First-principles data

crystal & symmetry & case & method & result \\
\hline
SnCdPb2Te4 & R3m & uniaxial strain ∥ [0001]: -1% & HISS & calculated direct gap E_g,dir 1.166 eV; strain energy per atom 0.252 meV/atom; stress along the uniaxial loading direction (positive for tension) -0.228 GPa \\
PbHfO4 & Cmmm & - & DSH & calculated direct gap E_g,dir 3.193 eV \\
MgAg2GeSe2Te2 & C2 & cell parameters taken from Ag2CdGeSe2Te2 & HSE06 & calculated direct gap E_g,dir 0.978 eV \\
ordered ZnS0.5Te0.5 & P3m1 & [0001] axis strained by +3%, remaining dimensions unchanged & HSE06 & calculated direct gap E_g,dir 1.073 eV \\